Q: What does DLPNO-CCSD(T)/CBS//B3LYP-D4 plus ωB97M-V/SMD solvation give for Si–C acid hydrolysis by H3O⁺(aq) in SiC or SiCO modeled as a Si(OH)F2-CH2SiH3 cluster (3 additional explicit water molecules, 1 M etchant, associative mechanism) (remark: this method missed its lab check; probably too high, as the hydronium must stay beside the bond)?
A: The Gibbs energy barrier at 25 °C (largest rise from the reactants or any minimum reached first) is 201.1 kJ/mol and the log10 of the Eyring rate per bond in s⁻¹ (25 °C, 1 mol/L of etchant) is -22.4.

Q: What does ωB97M-V/C-PCM//B3LYP-D4 give for Ge-Ge bond oxidation by aqueous peracetic acid (Ge cluster model Ge(GeH3)2F-GeH3) (+3 explicit H2O, 1 M etchant, 1-step oxidation) (remark: this method missed its lab check; probably too high, as this functional overestimates saddles with a long O-O bond; ωB97M-V's barriers for Ge and SiGe are far above those from measured etch rates)?
A: The Gibbs energy barrier at 25 °C (largest rise from the reactants or any minimum reached first) is 143.7 kJ/mol and the log10 of the Eyring rate per bond in s⁻¹ (25 °C, 1 mol/L of etchant) is -12.4.

Task: estimate the r²SCAN-D4/SMD//B3LYP-D4 result for the aqueous Si(OSiH3)(OH)2-OSiH3 + HF reaction (Si–O cleavage, SiO2 cluster model) (no further explicit waters, etchant at 1 mol/L, an alternative to the lowest path found, associative path) (remark: this method missed its lab check).
Answer: Gibbs energy barrier at 25 °C (largest rise from the reactants or any minimum reached first) 93.0 kJ/mol

Q: What does PBE0-D3(BJ)/SMD//B3LYP-D4 give for the aqueous cleavage of the Si-O bond of SiF3-OGe(OH)3 (a cluster model of SiGe's oxide) by F⁻ (3 further explicit waters, etchant at 1 mol/L, associative path) (remark: this method missed its lab check)?
A: The Gibbs energy barrier at 25 °C (largest rise from the reactants or any minimum reached first) is 40.4 kJ/mol and the log10 of the Eyring rate per bond in s⁻¹ (25 °C, 1 mol/L of etchant) is 5.7.

Q: What does r²SCAN-D4/SMD//B3LYP-D4 give for the wet-etch step in which aqueous HF breaks the Si-H bond of Si(OSiH3)2(SiH3)-H (cluster model for native oxide on silicon) (3 additional explicit water molecules, 1 M etchant, associative mechanism) (remark: this method missed its lab check)?
A: The Gibbs energy barrier at 25 °C (largest rise from the reactants or any minimum reached first) is 55.4 kJ/mol and the log10 of the Eyring rate per bond in s⁻¹ (25 °C, 1 mol/L of etchant) is 3.1.

Q: What does r²SCAN-D4/SMD//B3LYP-D4 give for the aqueous oxidation of the Ge-Ge bond of Ge(SiH3)2(OH)-GeH3 (a cluster model of SiGe) by HO2⁻ (explicit solvation by 3 extra H2O, etchant conc. 1 M, nonconcerted oxidation, alternate mechanism to the lowest found) (remark: this method missed its lab check; ωB97M-V's barriers for Ge and SiGe are far above those from measured etch rates)?
A: The Gibbs energy barrier at 25 °C (largest rise from the reactants or any minimum reached first) is 39.2 kJ/mol.

Q: What does ωB97M-V/C-PCM//B3LYP-D4 give for the aqueous cleavage of the Si-O bond of Si(OSiH3)(OH)2-OSiH3 (a cluster model of SiO2) by water (helped by acetic acid) (3 additional explicit water molecules, 1 M etchant, associative mechanism) (remark: this method missed its lab check)?
A: The Gibbs energy barrier at 25 °C (largest rise from the reactants or any minimum reached first) is 90.5 kJ/mol and the log10 of the Eyring rate per bond in s⁻¹ (25 °C, 1 mol/L of etchant) is -3.1.

Q: What does ωB97M-V/C-PCM//B3LYP-D4 give for the aqueous Si(OH)2F-OSiH3 + HF reaction (Si–O cleavage, SiO2 cluster model) (3 additional explicit water molecules, 1 M etchant, associative mechanism) (remark: this method missed its lab check)?
A: The Gibbs energy barrier at 25 °C (largest rise from the reactants or any minimum reached first) is 51.6 kJ/mol and the log10 of the Eyring rate per bond in s⁻¹ (25 °C, 1 mol/L of etchant) is 3.7.

Q: What does PBE0-D3(BJ)/SMD//B3LYP-D4 give for the aqueous cleavage of the Si-N bond of SiF3-N(SiH3)2 (a cluster model of silicon nitride) by water (helped by F⁻) (3 further explicit waters, etchant at 1 mol/L, associative path) (remark: this method missed its lab check; ωB97M-V's Si-N barriers are far below those from measured etch rates)?
A: The Gibbs energy barrier at 25 °C (largest rise from the reactants or any minimum reached first, even off the path) is 63.6 kJ/mol and the log10 of the Eyring rate per bond in s⁻¹ (25 °C, 1 mol/L of etchant) is 1.6.

Q: What does r²SCAN-D4/SMD//B3LYP-D4 give for aqueous Si-O scission with H2F3⁻ as the etching species (SiF3-OSi(OH)3 cluster for SiO2) (3 additional explicit water molecules, 1 M etchant, associative mechanism) (remark: this method missed its lab check)?
A: The Gibbs energy barrier at 25 °C (largest rise from the reactants or any minimum reached first) is 22.8 kJ/mol and the log10 of the Eyring rate per bond in s⁻¹ (25 °C, 1 mol/L of etchant) is 8.8.

Task: estimate the LC-ωPBE-D3(BJ)/SMD//B3LYP-D4 result for the aqueous cleavage of the Si-N bond of Si(OH)3-NH2 (a cluster model of silicon nitride) by water (helped by NH4⁺) (3 additional explicit H₂O, etchant at 1 mol L⁻¹, alternative pathway (associative) rather than the lowest found) (remark: this method missed its lab check; a structure keeps a stray imaginary mode; ωB97M-V's Si-N barriers are far below those from measured etch rates).
Answer: Gibbs energy barrier at 25 °C (largest rise from the reactants or any minimum reached first) 47.1 kJ/mol

Q: What does PBE0-D3(BJ)/SMD//B3LYP-D4 give for attack by H3PO4(aq) on the SiON model cluster Si(NH2)2(OH)-OSiH3 with rupture of the Si–O bond (3 additional explicit H₂O, etchant at 1 mol L⁻¹, alternative pathway (associative) rather than the lowest found) (remark: this method missed its lab check)?
A: The Gibbs energy barrier at 25 °C (largest rise from the reactants or any minimum reached first) is 82.7 kJ/mol.

Task: estimate the PBE0-D3(BJ)/SMD//B3LYP-D4 result for the aqueous cleavage of the In-O bond of In(OH)2(H2O)-OZn(OH)(H2O)2 (a cluster model of an oxide of In, Ga, Zn or Sn, such as IGZO or ITO) by H3PO4 (3 addl. explicit H2O, 1 M etchant, alt. path (not lowest found), ligand association at the metal first) (remark: this method missed its lab check; the vibrations don't confirm a saddle; the metal has fewer neighbors than in many solids, so may react far more easily than its film; the metal may hold too few waters; ωB97M-V's barriers on metals are below measured ones; forms with a further bridge, which can be much lower, were left out).
Answer: Gibbs energy barrier at 25 °C (largest rise from the reactants or any minimum reached first) 24.3 kJ/mol

Q: What does ωB97M-V/SMD//B3LYP-D4 give for Si-C cleavage by HF2⁻(aq) in Si(OH)3-CH2CH2SiH3 (cluster model for SiC or SiCO) (3 additional explicit water molecules, 1 M etchant, direct pathway without adduct formation) (remark: this method missed its lab check)?
A: The Gibbs energy barrier at 25 °C (largest rise from the reactants or any minimum reached first) is 157.8 kJ/mol, the log10 of the Eyring rate per bond in s⁻¹ (25 °C, 1 mol/L of etchant) is -14.8 and the log10 of the second-order Eyring rate constant per bond in L mol⁻¹ s⁻¹ (25 °C, dilute limit) is -14.8.

Q: What does LC-ωPBE-D3(BJ)/SMD//B3LYP-D4 give for the aqueous oxidation of the Ge-H bond of Ge(OH)3-H by peracetic acid (3 further explicit waters, etchant at 1 mol/L, an alternative to the lowest path found, one-step oxidation) (remark: this method missed its lab check; ωB97M-V's barriers for Ge and SiGe are far above those from measured etch rates)?
A: The Gibbs energy barrier at 25 °C (largest rise from the reactants or any minimum reached first) is 170.0 kJ/mol.

Task: estimate the LC-ωPBE-D3(BJ)/SMD//B3LYP-D4 result for the reaction of F⁻(aq) with the low-k SiOCH model cluster Si(CH3)(OH)2-OSiH3 that breaks the Si–O bond (3 additional explicit water molecules, 1 M etchant, associative mechanism) (remark: this method missed its lab check).
Answer: Gibbs energy barrier at 25 °C (largest rise from the reactants or any minimum reached first) 74.8 kJ/mol and log10 of the Eyring rate per bond in s⁻¹ (25 °C, 1 mol/L of etchant) -0.3

Task: estimate the DLPNO-CCSD(T)/CBS//B3LYP-D4 plus ωB97M-V/SMD solvation result for the aqueous cleavage of the Si-F bond of Si(OSiH3)3-F (a cluster model of fluorinated SiO2) by OH⁻ (3 additional explicit water molecules, 1 M etchant, associative mechanism) (remark: this method missed its lab check; rough, as its top isn't a saddle).
Answer: Gibbs energy barrier at 25 °C (largest rise from the reactants or any minimum reached first) 49.5 kJ/mol and log10 of the Eyring rate per bond in s⁻¹ (25 °C, 1 mol/L of etchant) 4.1

Task: estimate the DLPNO-CCSD(T)/CBS//B3LYP-D4 plus ωB97M-V/SMD solvation result for the aqueous cleavage of the Si-N bond of Si(NH2)2F-NHSiH3 (a cluster model of silicon nitride) by HF2⁻ (2 further explicit waters, etchant at 1 mol/L, an alternative to the lowest path found, associative path) (remark: this method missed its lab check; ωB97M-V's Si-N barriers are far below those from measured etch rates).
Answer: Gibbs energy barrier at 25 °C (largest rise from the reactants or any minimum reached first) 72.5 kJ/mol

Q: What does LC-ωPBE-D3(BJ)/SMD//B3LYP-D4 give for acid-mediated hydrolysis of the silicon–chlorine bond by aqueous H3O⁺ on a halogen-etched silicon surface modeled as a SiH2(SiH3)–Cl cluster (3 additional explicit water molecules, 1 M etchant, associative mechanism) (remark: this method missed its lab check; probably too high, as the hydronium must stay beside the bond)?
A: The Gibbs energy barrier at 25 °C (largest rise from the reactants or any minimum reached first) is 68.7 kJ/mol and the log10 of the Eyring rate per bond in s⁻¹ (25 °C, 1 mol/L of etchant) is 0.8.

Q: What does ωB97M-V/C-PCM//B3LYP-D4 give for hydrolysis of the Ga–N bond in the GaN cluster model GaCl2(H2O)-NH2 by H2O in aqueous solution (+3 explicit H2O, pure H2O, hydrolysis) (remark: this method missed its lab check; the metal has fewer neighbors than in many solids, so may react far more easily than its film; the metal may hold too few waters; ωB97M-V's barriers on metals are below measured ones)?
A: The Gibbs energy barrier at 25 °C (largest rise from the reactants or any minimum reached first) is 44.1 kJ/mol and the log10 of the Eyring rate per bond in s⁻¹ (25 °C, in pure water) is 5.1.

Q: What does ωB97M-V/C-PCM//B3LYP-D4 give for OH⁻ attack on Si(GeH3)2(SiH3)–H (molecular model of SiGe) in water with rupture of the Si–H bond (3 additional explicit H₂O, etchant at 1 mol L⁻¹, alternative pathway (associative) rather than the lowest found) (remark: this method missed its lab check)?
A: The Gibbs energy barrier at 25 °C (largest rise from the reactants or any minimum reached first) is 70.7 kJ/mol.

Task: estimate the r²SCAN-D4/SMD//B3LYP-D4 result for OH⁻-induced splitting of the Si–O bond in the borosilicate glass model SiF3-OB(OH)2 under aqueous conditions (3 additional explicit H₂O, etchant at 1 mol L⁻¹, alternative pathway (associative) rather than the lowest found) (remark: this method missed its lab check).
Answer: Gibbs energy barrier at 25 °C (largest rise from the reactants or any minimum reached first) 49.6 kJ/mol

Q: What does r²SCAN-D4/SMD//B3LYP-D4 give for the aqueous cleavage of the Si-N bond of Si(NH2)2F-NHSiH3 (a cluster model of silicon nitride) by NH2OH (by its O) (3 further explicit waters, etchant at 1 mol/L, associative path) (remark: this method missed its lab check; probably overstates the barrier, as another protonated group would leave first; ωB97M-V's Si-N barriers are far below those from measured etch rates)?
A: The Gibbs energy barrier at 25 °C (largest rise from the reactants or any minimum reached first) is 49.6 kJ/mol and the log10 of the Eyring rate per bond in s⁻¹ (25 °C, 1 mol/L of etchant) is 4.1.

Task: estimate the PBE0-D3(BJ)/SMD//B3LYP-D4 result for the attack of HCl(aq) that breaks the Si–N bond of Si(OH)3-NHSiH3 (a cluster representing silicon nitride) (1 M pre-complexed etchant, +3 explicit H2O, associative route) (remark: this method missed its lab check; ωB97M-V's Si-N barriers are far below those from measured etch rates).
Answer: Gibbs energy barrier at 25 °C (largest rise from the reactants or any minimum reached first) 56.4 kJ/mol and log10 of the Eyring rate per bond in s⁻¹ (25 °C, 1 mol/L of preassociated etchant) 2.9

Q: What does r²SCAN-D4/SMD//B3LYP-D4 give for the NH3-assisted hydrolysis of the Si–Si bond in the silicon cluster model Si(SiH3)F2-SiH3 in aqueous solution (3 additional explicit water molecules, 1 M etchant, associative mechanism) (remark: this method missed its lab check)?
A: The Gibbs energy barrier at 25 °C (largest rise from the reactants or any minimum reached first) is 47.5 kJ/mol and the log10 of the Eyring rate per bond in s⁻¹ (25 °C, 1 mol/L of etchant) is 4.5.

Q: What does ωB97M-V/C-PCM//B3LYP-D4 give for the aqueous cleavage of the Si-H bond of SiH(SiH3)2-H (a cluster model of silicon) by OH⁻ with N(CH3)4⁺ (3 further explicit waters, etchant at 1 mol/L, its parts already together, an alternative to the lowest path found, associative path) (remark: this method missed its lab check)?
A: The Gibbs energy barrier at 25 °C (largest rise from the reactants or any minimum reached first) is 72.2 kJ/mol.

Q: What does r²SCAN-D4/SMD//B3LYP-D4 give for aqueous-phase scission of the indium–oxygen bond in In(OH)2(H2O)-OIn(OH)2(H2O) (a molecular model for In2O3) by the Cl⁻ ion (3 additional explicit waters, etchant concentration 1 mol/L, via initial coordination of the entering group to the metal) (remark: this method missed its lab check; the metal has fewer neighbors than in many solids, so may react far more easily than its film; the metal may hold too few waters; ωB97M-V's barriers on metals are below measured ones; forms with a further bridge, which can be much lower, were left out)?
A: The Gibbs energy barrier at 25 °C (largest rise from the reactants or any minimum reached first) is 47.1 kJ/mol and the log10 of the Eyring rate per bond in s⁻¹ (25 °C, 1 mol/L of etchant) is 4.5.

Q: What does r²SCAN-D4/SMD//B3LYP-D4 give for the aqueous-phase attack of the H2F3⁻ ion that cleaves the Si–N bond of SiF3-N(SiH3)2 (a cluster representing silicon nitride) (3 additional explicit water molecules, 1 M etchant, associative mechanism) (remark: this method missed its lab check; ωB97M-V's Si-N barriers are far below those from measured etch rates)?
A: The Gibbs energy barrier at 25 °C (largest rise from the reactants or any minimum reached first) is 27.8 kJ/mol and the log10 of the Eyring rate per bond in s⁻¹ (25 °C, 1 mol/L of etchant) is 7.9.

Q: What does ωB97M-V/SMD//B3LYP-D4 give for the water-induced splitting of the Si–N linkage of Si(NHSiH3)2F-NHSiH3 (a molecular model of silicon nitride) in aqueous media (3 additional explicit water molecules, pure water, associative pathway, not the lowest one found) (remark: this method missed its lab check; ωB97M-V's Si-N barriers are far below those from measured etch rates)?
A: The Gibbs energy barrier at 25 °C (largest rise from the reactants or any minimum reached first) is 70.5 kJ/mol.

Task: estimate the ωB97M-V/SMD//B3LYP-D4 result for the reaction of HF with the titanium silicate model compound Ti(OH)3-OSi(OH)3 to break the Ti–O bond under aqueous conditions (3 additional explicit waters, etchant concentration 1 mol/L, via initial coordination of the entering group to the metal) (remark: this method missed its lab check; the metal has fewer neighbors than in many solids, so may react far more easily than its film; the metal may hold too few waters; ωB97M-V's barriers on metals are below measured ones; forms with a further bridge, which can be much lower, were left out).
Answer: Gibbs energy barrier at 25 °C (largest rise from the reactants or any minimum reached first) 35.8 kJ/mol and log10 of the Eyring rate per bond in s⁻¹ (25 °C, 1 mol/L of etchant) 6.5

Task: estimate the PBE0-D3(BJ)/SMD//B3LYP-D4 result for the aqueous cleavage of the Si-Si bond of SiH3-SiH3 (a cluster model of silicon) by water (helped by ethylenediamine) (3 additional explicit water molecules, 1 M etchant, associative mechanism) (remark: this method missed its lab check).
Answer: Gibbs energy barrier at 25 °C (largest rise from the reactants or any minimum reached first) 66.5 kJ/mol and log10 of the Eyring rate per bond in s⁻¹ (25 °C, 1 mol/L of etchant) 1.2

Q: What does ωB97M-V/SMD//B3LYP-D4 give for the aqueous oxidation of the Si-Si bond of SiH-Si across the dimer of a nine-atom cage cut from Si(100) and capped with H (a cluster model of silicon) by HO2⁻ (stepwise oxidation mechanism, 3 additional explicit waters, etchant concentration 1 mol/L) (remark: this method missed its lab check)?
A: The Gibbs energy barrier at 25 °C (largest rise from the reactants or any minimum reached first) is 43.3 kJ/mol, the log10 of the Eyring rate per bond in s⁻¹ (25 °C, 1 mol/L of etchant) is 5.2 and the log10 of the second-order Eyring rate constant per bond in L mol⁻¹ s⁻¹ (25 °C, dilute limit) is 5.2.